Computed values

[GGA-PBE] ordered Hf0.5Ti0.5Si2 (010) surface [Amm2, no. 38], 3.6 Å slab: E_surf = 1.94 J m-2
[GGA-PBEsol] Ti2Ga intermetallic [P6_3/mmc, no. 194], (10-10) surface, 11.6 Å slab: average nearest-neighbour interatomic distance = 2.591 Å, geometric slab thickness excluding atomic radii = 10.36 Å, smallest interatomic separation = 2.549 Å
[GGA-PBEsol] RhCo4 intermetallic [I4/m, no. 87], (110) surface, 11.9 Å slab: degree of spin polarisation around EF = -51.51 %, largest atomic spin magnetic moment = 1.967 μB
[MACE-MPA-0 (machine-learned potential)] ReSTe [P63mc], sheet, 1 layer (remark: doubtful: it includes the strain energy of another functional's geometry): formation energy per atom = 0.01 eV atom⁻¹
[r²SCAN] Mg5ZnCdSe7 [Imm2]: formation energy per atom = -1.20 eV atom⁻¹
[PBEsol+SOC] RhGe, (001) film, about 10 Å thick, with As for the outermost Ge: electronic density of states near the Fermi level (within about 0.2 eV) = 0.533 states/eV per atom
[PBE+D3(BJ)] cadmium hafnium chloride (CdHfCl6) [R3, no. 146] (remark: doubtful): me* = 1.39 mₑ
[GGA-PBEsol] ordered Ga0.5Al0.5P0.5Sb0.5 [R3m, no. 160]: lowest zone-center optical phonon frequency (negative if imaginary) = 51.47 cm-1